AlGd2Ni2 [Immm, #71] by r²SCAN (remark: the magnetic order is undecided) => net magnetization 0.00 μ_B/atom
GaPt [P63/mmc, #194] by r²SCAN => net magnetization 0.00 μ_B/atom
Li2CaMgF6 [Iba2] by r²SCAN => net magnetization 0.00 μ_B/atom
Al2C4Ti2W [P-6m2, #187] by r²SCAN => net magnetization 0.00 μ_B/atom
O3Sr2 [C2/m, #12] by r2SCAN+rVV10 => net magnetization 0.00 μ_B/atom
BeZnPoTe [Pmc21] by r2SCAN+rVV10 => net magnetization 0.00 μ_B/atom
O5TeY2 [P21/m, #11] by r²SCAN => net magnetization 0.00 μ_B/atom
CI2Y2 [P-3m1, #164] by HSE => net magnetization 0.00 μ_B/atom
Ca2Zr5N8 [C2/m] by r²SCAN => net magnetization 0.00 μ_B/atom
CsRuGe [P4/nmm] by GGA-PBE => net magnetization 0.00 μ_B/atom
Mg2O6RhTa [R3, #146] by r²SCAN => net magnetization 0.00 μ_B/atom
ordered Sn0.5Ge0.5S [Cmc21, #36] by rev-vdW-DF2 => net magnetization 0.00 μ_B/atom
silver selenate [Fddd, #70] by r²SCAN => net magnetization 0.00 μ_B/atom
AcPb2Pt2 [I4/mmm, #139] by GGA-PBE => net magnetization 0.00 μ_B/atom
Li3(TeO3)(OH) [P21/m] by r2SCAN+rVV10 => net magnetization 0.00 μ_B/atom
AgCuI2 [P-4m2, #115] by r2SCAN+rVV10 => net magnetization 0.00 μ_B/atom